DFT (r2SCAN) gives Zr<sub>3</sub>InC in Pm-3m, cubic a theoretical VBM–CBM gap of 0.00 eV.
G0W0 with spin-orbit coupling predicts that Cs<sub>2</sub>NaCaH<sub>5</sub> in I4mm, tetragonal has a theoretical VBM–CBM gap of 4.10 eV.
DD-RSH-CAM with spin-orbit coupling gives Zn<sub>8</sub>In<sub>3</sub>Ga<sub>5</sub>O<sub>20</sub> in P1, triclinic a theoretical VBM–CBM gap of 4.25 eV.
hybrid DFT (HSE06) gives NiHf<sub>11</sub>O<sub>24</sub> in P2, monoclinic a theoretical VBM–CBM gap of 2.62 eV.
DFT (r2SCAN) gives Y<sub>6</sub>Al<sub>2</sub>N in Fm-3m, cubic a theoretical VBM–CBM gap of 0.00 eV.
hybrid DFT (HSE06) gives Al<sub>38</sub>VN<sub>39</sub> in P31m, trigonal a theoretical VBM–CBM gap of 3.15 eV.
DFT (r2SCAN) predicts that Li<sub>14</sub>Ba<sub>8</sub>Sr<sub>9</sub>H<sub>48</sub> in Fm-3m, cubic has a theoretical VBM–CBM gap of 2.16 eV.
HSE06+D3 predicts that (NO<sub>2</sub>)<sub>8</sub>(PBrF<sub>5</sub>)(PF<sub>6</sub>)<sub>7</sub> in Cmm2, orthorhombic has a theoretical VBM–CBM gap of 2.83 eV.
DFT (r2SCAN) gives Y3ScO6 in Ia-3 a theoretical VBM–CBM gap of 4.34 eV.
hybrid DFT (HSE06) predicts that CsBiO<sub>2</sub> in Pbcm, orthorhombic has a theoretical VBM–CBM gap of 3.81 eV.
hybrid DFT (HSE06) predicts that Bi<sub>2</sub>SnTeO<sub>8</sub> in P-1, triclinic has a theoretical VBM–CBM gap of 4.23 eV.
hybrid DFT (HSE06) gives Ag3SbSe4 in I-42m a theoretical VBM–CBM gap of 0.51 eV.
hybrid DFT (HSE06) gives SnGe<sub>4</sub>Si<sub>5</sub> in I-4, tetragonal a theoretical VBM–CBM gap of 1.05 eV.
DFT (r2SCAN) gives Pb4Os4O13 in F-43m a theoretical VBM–CBM gap of 0.00 eV.
hybrid DFT (HSE06) predicts that LaMoN<sub>3</sub> in C2/c, monoclinic has a theoretical VBM–CBM gap of 3.08 eV.
hybrid DFT (HSE06) predicts that Ca7Cu8ZnO16 in P4mm has a theoretical VBM–CBM gap of 2.27 eV.
hybrid DFT (HSE06) gives ThTeSe in Pnma, orthorhombic a theoretical VBM–CBM gap of 0.59 eV.
r2SCAN+U predicts that YCu<sub>3</sub>O<sub>6</sub> in I4<sub>1</sub>/a, tetragonal has a theoretical VBM–CBM gap of 0.84 eV.
r2SCAN+rVV10 gives caesium oxalate (Cs<sub>2</sub>C<sub>2</sub>O<sub>4</sub>) in Pbam, orthorhombic a theoretical VBM–CBM gap of 3.58 eV.
hybrid DFT (HSE06) gives Mg<sub>2</sub>Sc<sub>2</sub>Sn<sub>2</sub>O<sub>9</sub> in P-3c1, trigonal a theoretical VBM–CBM gap of 4.81 eV.
hybrid DFT (HSE06) predicts that Li<sub>4</sub>Sr<sub>2</sub>CaGe<sub>2</sub>N<sub>6</sub> in Cm, monoclinic has a theoretical VBM–CBM gap of 3.63 eV.
r2SCAN+U gives MnTi3O8 in P2 a theoretical VBM–CBM gap of 1.92 eV.
DFT (r2SCAN) gives BaLa4NiS4 in Cmcm a theoretical VBM–CBM gap of 0.00 eV.
HSE06 with spin-orbit coupling predicts that LiWO<sub>2</sub> in P-1, triclinic has a theoretical VBM–CBM gap of 1.42 eV.
hybrid DFT (HSE06) gives Ca<sub>9</sub>Si<sub>4</sub>O<sub>16</sub>(O<sub>2</sub>) in P2<sub>1</sub>/c, monoclinic a theoretical VBM–CBM gap of 4.68 eV.
hybrid DFT (HSE06) gives Al<sub>2</sub>Cr<sub>2</sub>WO<sub>12</sub> in P-1, triclinic a theoretical VBM–CBM gap of 3.77 eV.
r2SCAN0 predicts that RbZn<sub>7</sub>Pd<sub>7</sub>TaF<sub>48</sub> in R3, rhombohedral has a theoretical VBM–CBM gap of 4.78 eV.
hybrid DFT (HSE06) gives Y<sub>2</sub>Zn<sub>2</sub>S<sub>5</sub> in P-4m2, tetragonal a theoretical VBM–CBM gap of 1.55 eV.
DFT (r2SCAN) predicts that CaPd<sub>4</sub>Al in P4/mmm, tetragonal has a theoretical VBM–CBM gap of 0.00 eV.
HSE06+D3 gives lead sulphide (PbS) in Cmcm, orthorhombic a theoretical VBM–CBM gap of 1.52 eV. In the lab, PbS (phase not stated) shows a band gap of 0.41 eV (bulk crystal).
an optimally tuned hybrid with spin-orbit coupling predicts that GeSi<sub>2</sub>Te<sub>4</sub>SeS in I2<sub>1</sub>2<sub>1</sub>2<sub>1</sub>, orthorhombic has a theoretical VBM–CBM gap of 1.83 eV.
hybrid DFT (HSE06) predicts that Sn<sub>2</sub>SeS in R3m, rhombohedral has a theoretical VBM–CBM gap of 0.63 eV.